Simulation summary

formula & symmetry & theory & ΔE_f [eV per atom] \\
\hline
La4IrSeS2 & P2/m & MACE-MPA-0 (machine-learned potential) & -1.7 \\